According to a learned potential, the hafnium vanadium oxide HfV4O12 in #4 (pair: Hf V) has a height of the lowest other order in the smallest cells, or in any if it lies clearly below the crystal, by a learned potential, in cells that it relaxed and DFT didn't of 22 meV per atom.